Calculated properties

Task: estimate the r2SCAN+SOC result for a (001) film of Au2Al (about 9 Å thick, with Hg for the outermost Au).
Answer: density of states within about 0.2 eV of the Fermi level 0.372 states/eV per atom

Q: What does RPBE give for the (110) surface of Heusler Ni2MnSn (Fm-3m) (8.6 Å film)?
A: The density of states within about 0.2 eV of the Fermi level is 0.643 states/eV per atom, the spin polarisation near the Fermi level is -29.23 % and the largest spin moment on one atom is 4.117 μB.

Task: estimate the PW91 result for a (110) slab of NiCuAl2 (P4/mmm, No. 123) (6.2 Å film) (remark: doubtful).
Answer: density of states within about 0.2 eV of the Fermi level 0.408 states/eV per atom

Q: What does vdW-DF-cx give for a (11-20) slab of Si2CGe (R3m, No. 160) (10.0 Å film) (remark: doubtful)?
A: The density of states within about 0.2 eV of the Fermi level is 0.331 states/eV per atom.

Q: What does r2SCAN give for a (11-20) slab of ordered Ta0.5Nb0.5C (R-3m, No. 166) (7.9 Å film)?
A: The density of states within about 0.2 eV of the Fermi level is 0.422 states/eV per atom.

Task: estimate the LDA (VWN) result for a (111) slab of L12 FePd3 (9.0 Å film).
Answer: density of states within about 0.2 eV of the Fermi level 0.944 states/eV per atom, spin polarisation near the Fermi level -49.33 % and largest spin moment on one atom 3.283 μB

Task: estimate the LDA result for a 2D form of TiSnS3Se (Pm, No. 6) (1 layer).
Answer: density of states within about 0.2 eV of the Fermi level 0.199 states/eV per atom

Task: estimate the PBEsol result for D022 NbPd3 (I4/mmm, No. 139).
Answer: density of states within about 0.2 eV of the Fermi level 0.497 states/eV per atom and mean Fermi velocity 4.439 10⁵ m/s

Task: estimate the PBE result for a (11-20) slab of VNbN2 (P3m1, No. 156) (4.7 Å film).
Answer: density of states within about 0.2 eV of the Fermi level 0.511 states/eV per atom

Task: estimate the PBE result for a (100) slab of PdNiSi2 (Pmn2_1, No. 31) (8.5 Å film).
Answer: density of states within about 0.2 eV of the Fermi level 0.423 states/eV per atom

Task: estimate the PBE+D3(BJ) result for PTaC2 (P3m1, No. 156).
Answer: density of states within about 0.2 eV of the Fermi level 0.260 states/eV per atom

Q: What does PBE give for LaNi2P2 (I4/mmm, No. 139)?
A: The density of states within about 0.2 eV of the Fermi level is 0.388 states/eV per atom.

Q: What does rev-vdW-DF2 give for a sheet of FeCl2 (R-3m) (1 layer)?
A: The density of states within about 0.2 eV of the Fermi level is 0.803 states/eV per atom, the spin polarisation near the Fermi level is -100 % and the largest spin moment on one atom is 3.499 μB.

Task: estimate the r2SCAN result for the (10-10) surface of AuCuSb2 (P-3m1) (7.4 Å film).
Answer: density of states within about 0.2 eV of the Fermi level 0.250 states/eV per atom

Task: estimate the LDA result for CaF2-type NiSi2.
Answer: density of states within about 0.2 eV of the Fermi level 0.293 states/eV per atom and mean Fermi velocity 6.700 10⁵ m/s

Q: What does r2SCAN give for the (110) surface of RuO2 (Pa-3) (3.4 Å film)?
A: The density of states within about 0.2 eV of the Fermi level is 0.801 states/eV per atom.